{"compound": "perovskite-type PbSnO₃", "system": "monodomain R3c crystal, stress-free lattice, a ≤ b ≤ c in the pseudocubic frame, fixed-strain values at 0 K", "method": "LDA", "remark": "not checked against measurements; the cell is polar, so this may be a frozen ferroelectric's response", "permittivity between fields of ±1 MV/cm (along c)": 51.5, "polarization induced by 1 MV/cm (along c, in the stiffer sense) [μC/cm²]": 4.05, "energy density stored at 1 MV/cm (along c, in the stiffer sense) [J/cm³]": 1.93, "polarization induced by 1 MV/cm (along c, in the softer sense) [μC/cm²]": 4.89, "energy density stored at 1 MV/cm (along c, in the softer sense) [J/cm³]": 2.52}
{"compound": "TiO₂ in its anatase form", "system": "(001) film strained 50% of the way to the lattice of SrVO3, space group I41/amd, the ideal anatase cell's axes a ≤ b, single domain at 0 K and fixed strain", "method": "r2SCAN+rVV10 with PBEsol's Born charges and ε∞", "remark": "this method missed its lab check", "permittivity between fields of ±1 MV/cm (normal to the film)": 27.6, "polarization induced by 1 MV/cm (normal to the film) [μC/cm²]": 2.35, "energy density stored at 1 MV/cm (normal to the film) [J/cm³]": 1.18}